First-principles data

AlCr5 [P4/mmm, no. 123]
functional: PBEsol+DMFT
largest local d moment surviving at long times in the paramagnet: 1.107 μB
instantaneous d-shell moment (maximum over sites): 2.357 μB
quasiparticle mass renormalisation: 1.956

SrIr2In2 [I4/mmm]
functional: DFT (r2SCAN)
a: 4.500 Å
lattice constant c: 11.10 Å

Bi2Sb3GaTe9 [Cm], sheet, 2 layers
functional: rVV10
energy of cleavage: 0.45 J m-2

Ge2O8ScTa [I-4m2, no. 119], neutral H interstitial, vs. pure elements, 24 atoms/cell
functional: r²SCAN+rVV10
ΔEf: 1.86 eV

Cd2MgSTe2 [Cm, no. 8], (010) facet, film thickness 8.8 Å
functional: r²SCAN+D3(BJ)-ATM
VBM depth below vacuum: 5.99 eV

Bi2Rh3S2 [I2_13, no. 199]
functional: DFT (r2SCAN)
a: 8.251 Å

TaVO5 [Pnma], Ru substituting for Ta, 1 in 4
functional: TASK
calculated largest gap near EF: 0.888 eV
calculated gap between the highest occupied and lowest unoccupied levels: 0.888 eV

Ag2GeK2Se4 [Fddd, no. 70]
functional: DFT (r2SCAN)
ΔHf: -0.75 eV atom⁻¹

ordered Mg0.5Hg0.5Se [I-42d, no. 122], neutral vacancy on the Mg sublattice, vs. pure elements, 32 atoms/cell
functional: DFT (r2SCAN)
ΔEf: 5.10 eV

Ir3Sn4 [R-3m, no. 166], (10-11) facet, film thickness 10.7 Å
functional: hybrid DFT (HSE06)
remark: doubtful
electronic DOS in a window of about ±0.2 eV centered on the Fermi energy: 0.408 states/eV per atom

Ac2O3 (actinium oxide) [P-3m1, no. 164], N at the O position (6-fold site), 1 out of 27
functional: DFT (r2SCAN)
remark: doubtful
calculated largest gap near EF: 2.135 eV

CaCuMg [Pbcm, no. 57], neutral Mg-on-Ca antisite, vs. pure elements, 24 atoms/cell
functional: DFT (r2SCAN)
ΔEf: 0.50 eV

NaNiO6I [P312], neutral O vacancy, 27-atom cell
functional: hybrid DFT (HSE06)
calculated largest gap near EF: 1.368 eV
calculated gap between the highest occupied and lowest unoccupied levels: 1.368 eV

Be6Nb8V [P1], close pair
functional: DFT (r2SCAN)
electronic DOS in a window of about ±0.4 eV centered on the Fermi energy: 0.923 states/eV per atom
defect pairing energy (negative when pairing is favourable): 0.240 eV

ordered Mo0.375W0.625N [C2/m, no. 12]
functional: vdW-DF-cx
electronic DOS in a window of about ±0.4 eV centered on the Fermi energy: 0.367 states/eV per atom

Au2MnSn6 [Immm, no. 71]
functional: DFT (PBEsol)
minimum optical phonon frequency ω_min at the Γ point (imaginary modes negative): 46.67 cm-1

C2CrO6Tl [R-3, no. 148], neutral vacancy on the O sublattice, vs. pure elements, 30 atoms/cell
functional: r²SCAN+rVV10
ΔEf: 4.57 eV

ZrTiSe4 [P2/m], In substituting for Ti, 1 in 4
functional: r²SCAN+D3(BJ)
a: 6.057 Å
unit cell dimension b: 3.720 Å
lattice constant c: 6.406 Å
mean dopant–neighbour distance over the 6 closest atoms: 2.750 Å
relative variation of the volume per atom: 1.520 %

inverse Heusler CoMn2Sb, (110) facet, film thickness 8.3 Å
functional: vdW-DF-cx
calculated band gap: 0.00 eV

cubic calcium fluoride, Cd at the Ca position, 1 out of 16
functional: hybrid DFT (HSE06)
calculated largest gap near EF: 8.352 eV
calculated gap between the highest occupied and lowest unoccupied levels: 8.352 eV
measured: undoped CaF2 (Fm-3m): band gap = 12.5 eV

Ba3Pd4Zn4 [I-43m]
functional: optB88-vdW
electronic DOS in a window of about ±0.4 eV centered on the Fermi energy: 0.570 states/eV per atom

ordered Mg0.75Zn0.25O [P-43m, no. 215], P at the O position, 1 out of 16
functional: DFT (PBEsol)
total spin magnetic moment of the cell: 0.999 μB
highest spin magnetic moment among all atomic sites: 0.305 μB

Mo4V5 [I4/mmm, no. 139], (110) facet, film thickness 19.3 Å
functional: DFT (r2SCAN)
calculated band gap: 0.00 eV

AgZr4 [I4/m, no. 87], (101) facet, film thickness 7.1 Å
functional: BEEF-vdW
work function: 3.53 eV